Calculated properties

Cd2B2O5 (space group P-1), Cu substituting for Cd (site 2 of 2), 1 in 8 | DFT-r2SCAN | length of lattice vector a 3.408 angstrom | lattice parameter b 6.395 angstrom | lattice constant c 9.837 angstrom | ⟨d⟩ from the doped site to its 6 NNs 2.163 angstrom | volume change per atom -2.328 %
V5W4Ru (space group P4/mmm) | DFT-r2SCAN | length of lattice vector a 3.046 angstrom | lattice constant c 15.32 angstrom | mass density 12.75 g/cm3 | mean nearest-neighbor separation 2.639 angstrom | shortest interatomic distance 2.626 angstrom
CaYPd4In2 (space group #187), Ca-site W (WCa), 1 out of 4 | DFT-r2SCAN | length of lattice vector a 4.563 angstrom | lattice constant c 8.801 angstrom | ⟨d⟩ from the doped site to its 8 NNs 2.833 angstrom | volume change per atom -2.982 %
YbB2 (space group #191) | DFT-r2SCAN | length of lattice vector a 3.228 angstrom | lattice constant c 3.837 angstrom; vs experiment: a = 3.25, c = 3.732 Å (hexagonal)
HfCo6Ga5 (space group #65) | DFT-r2SCAN | length of lattice vector a 4.113 angstrom | lattice parameter b 12.33 angstrom | lattice constant c 5.810 angstrom | mass density 9.929 g/cm3 | mean nearest-neighbor separation 2.474 angstrom | shortest interatomic distance 2.451 angstrom
Pt3S2Se4, 2D sheet | DFT-r2SCAN | length of lattice vector a 3.643 angstrom | lattice parameter b 18.93 angstrom | vertical distance between the top and bottom atoms 2.848 angstrom
TiRuNiAl (space group #216) | DFT-r2SCAN | length of lattice vector a 5.959 angstrom
orthorhombic RuB2, Ru-site Mg (MgRu), 1 out of 8 | DFT-r2SCAN | length of lattice vector a 2.848 angstrom | lattice parameter b 4.651 angstrom | lattice constant c 4.083 angstrom | ⟨d⟩ from the doped site to its 8 NNs 2.279 angstrom | volume change per atom 0.584 %
GaAl6P3As4 (space group #12) | DFT-PBEsol | length of lattice vector a 12.16 angstrom | lattice parameter b 3.638 angstrom | lattice constant c 10.97 angstrom
NaCuZrS3 (space group #63), Cu-site Mn (MnCu), 1 out of 6 | DFT-r2SCAN | length of lattice vector a 3.709 angstrom | lattice parameter b 13.00 angstrom | lattice constant c 9.841 angstrom | ⟨d⟩ from the doped site to its 4 NNs 2.325 angstrom | volume change per atom 0.935 %
LaAlTa2O8 (space group Cm) | DFT-r2SCAN | length of lattice vector a 15.03 angstrom | lattice parameter b 3.863 angstrom | lattice constant c 5.659 angstrom
ZnAlAsS (space group #160) | DFT-HSE06 | length of lattice vector a 3.945 angstrom | lattice constant c 19.14 angstrom | mass density 3.849 g/cm3 | mean nearest-neighbor separation 2.363 angstrom | shortest interatomic distance 2.306 angstrom
Ba2TiO4 (space group P21/c), Ga substituting for Ti, 1 in 4 | DFT-HSE06 | length of lattice vector a 6.145 angstrom | lattice parameter b 7.702 angstrom | lattice constant c 11.91 angstrom | ⟨d⟩ from the doped site to its 4 NNs 1.855 angstrom | volume change per atom 0.188 %
PbZr3O7 (space group #11) | DFT-r2SCAN | length of lattice vector a 7.065 angstrom | lattice parameter b 4.005 angstrom | lattice constant c 11.65 angstrom | mass density 6.023 g/cm3 | mean nearest-neighbor separation 2.050 angstrom | lattice angle β of the conventional cell 97.64 degrees
Sn2Si3Ge5 (space group #8), Si-site Sb (SbSi) (site 1 of 3), 1 out of 9 | DFT-r2SCAN | length of lattice vector a 13.57 angstrom | lattice parameter b 4.156 angstrom | lattice constant c 10.03 angstrom | ⟨d⟩ from the doped site to its 4 NNs 2.663 angstrom | volume change per atom 2.649 %
FePt2Ni (space group #123), Fe-site Ge (GeFe), 1 out of 8 | DFT-r2SCAN | length of lattice vector a 3.863 angstrom | lattice constant c 3.637 angstrom | ⟨d⟩ from the doped site to its 12 NNs 2.705 angstrom | volume change per atom 0.270 %
RbAu2AsS4 (space group I222) | DFT-HSE06 | length of lattice vector a 6.235 angstrom | lattice parameter b 8.346 angstrom | lattice constant c 8.873 angstrom | mass density 4.909 g/cm3 | mean nearest-neighbor separation 2.401 angstrom | shortest interatomic distance 2.199 angstrom
KErS2 (space group #166) | DFT-PBEsol | length of lattice vector a 3.995 angstrom | lattice constant c 21.51 angstrom; vs experiment: a = 3.993, c = 21.77 Å (α-NaFeO2 type, X-ray diffraction)
Nb2Mo6C3N5 (space group P3m1), W substituting for Mo (site 2 of 6), 5.56% W | DFT-r2SCAN | length of lattice vector a 2.900 angstrom | lattice constant c 22.91 angstrom | ⟨d⟩ from the doped site to its 6 NNs 2.205 angstrom | volume change per atom 0.015 %
Cu2SnCl6 (space group #146), Cu-site Cd (CdCu) (site 2 of 2), 1 out of 8 | r2SCAN+D3(BJ) | length of lattice vector a 6.376 angstrom | lattice constant c 17.96 angstrom | ⟨d⟩ from the doped site to its 3 NNs 2.597 angstrom | volume change per atom 2.430 %
CsCuSe4 (space group #19) | DFT-PBEsol | length of lattice vector a 5.426 angstrom | lattice parameter b 8.738 angstrom | lattice constant c 14.14 angstrom
Ba2PdAuAl4 (space group #38) | DFT-r2SCAN | length of lattice vector a 7.453 angstrom | lattice parameter b 4.303 angstrom | lattice constant c 12.49 angstrom
ZnSnSb2 (space group #122), Sn-site Nb (NbSn), 1 out of 8 | DFT-r2SCAN (remark: doubtful: the k-mesh, or the interpolation on it, may be too coarse) | length of lattice vector a 6.339 angstrom | lattice constant c 12.52 angstrom
kesterite-type Cu2ZnSnS4, Zn-site Te (TeZn), 1 out of 4 | DFT-r2SCAN | length of lattice vector a 5.464 angstrom | lattice constant c 10.98 angstrom | ⟨d⟩ from the doped site to its 4 NNs 2.724 angstrom | volume change per atom 3.300 %
Ca2Bi2Se5 (space group P-3m1), Mg substituting for Ca, 1 in 8 | r2SCAN+D3(BJ) | length of lattice vector a 4.145 angstrom | lattice constant c 16.55 angstrom | ⟨d⟩ from the doped site to its 6 NNs 2.816 angstrom | volume change per atom -1.116 %
MgCd4S2Te3 (space group R3m), Zn substituting for Cd (site 3 of 4), 8.33% Zn | DFT-HSE06 | length of lattice vector a 4.406 angstrom | lattice constant c 54.13 angstrom | ⟨d⟩ from the doped site to its 4 NNs 2.536 angstrom | volume change per atom -1.359 %
Sr2AgGa3Al4 (space group P-4m2), Cd substituting for Ag, 1 in 4 | DFT-r2SCAN | length of lattice vector a 4.372 angstrom | lattice constant c 11.16 angstrom | ⟨d⟩ from the doped site to its 4 NNs 2.712 angstrom | volume change per atom 0.615 %
SrScAs (space group #139), Sr-site Ba (BaSr), 1 out of 10 | DFT-r2SCAN | length of lattice vector a 4.433 angstrom | lattice constant c 16.16 angstrom | ⟨d⟩ from the doped site to its 13 NNs 3.618 angstrom | volume change per atom 0.968 %
CsKZnSn (space group #38), K-site Na (NaK), 1 out of 8 | DFT-r2SCAN | length of lattice vector a 6.729 angstrom | lattice parameter b 11.50 angstrom | lattice constant c 8.326 angstrom | ⟨d⟩ from the doped site to its 15 NNs 4.079 angstrom | volume change per atom -0.445 %
InAl2BP4 (space group #160) | DFT-r2SCAN | length of lattice vector a 3.788 angstrom | lattice constant c 37.85 angstrom
Pd3Au4AgSn8 (space group #164), Sn-site Ga (GaSn) (site 4 of 4), 1 out of 24 | DFT-r2SCAN | length of lattice vector a 4.212 angstrom | lattice constant c 22.48 angstrom | ⟨d⟩ from the doped site to its 6 NNs 2.692 angstrom | volume change per atom -0.613 %
SrPd6Sb4 (space group #187), Sr-site Eu (EuSr), 1 out of 6 | DFT-PBEsol | length of lattice vector a 7.621 angstrom | lattice constant c 4.229 angstrom | ⟨d⟩ from the doped site to its 12 NNs 3.341 angstrom | volume change per atom -0.175 %